Simulation summary

Task: estimate the transition-state theory on rev-vdW-DF2//r2SCAN+rVV10 result for octylphosphonic acid adsorbed on methylated a-SiO$_2$ representing SiOCH, with surface densities of 2.8 nm⁻² for Si-CH$_3$ and 1.4 nm⁻² for OH (2.90 nm² periodic slab, gas held at 10 Pa) (remark: not checked against measurements; one patch of a glass that a learned potential made; the slab may have a lower form).
Answer: log10 θ$_{eq}$ of the intact molecule at 250 °C, neglecting reactions -4.2